DFT results

Task: estimate the r²SCAN result for Fr2AmO3 (Cmc21).
Answer: heat of formation -2.14 eV atom⁻¹

Task: estimate the r2SCAN+U result for In₂VF₄ (I4/mmm, No. 139).
Answer: heat of formation -2.25 eV atom⁻¹